| compound | system | method | remark | result |
|---|---|---|---|---|
| As dangling bond (backed by two Ga and one As) with added F near the interface of Al2O3 on As-terminated GaAs(001) | 1.2 Å into the GaAs from interface 2, the lower As-terminated (001) face of GaAs against Al2O3 | DFT-HSE06 | one site in one model; the passivant doesn't stay bonded at the defect; the defect moves or rebonds away from this site; this method missed its lab check | isotropic As-75 hyperfine coupling constant of the atom with the largest spin density, charge state -1 125.4 MHz |
| Ga-site vacancy close to the HfO2/GaAs(110) interface | 3.3 Å into the GaAs from interface 2, the lower (110) face of GaAs against HfO2, at a site bonded to 4 As | DFT-HSE06 | one site in one model; this method missed its lab check | isotropic As-75 hyperfine coupling constant of the atom with the largest spin density, charge state +2 511.3 MHz |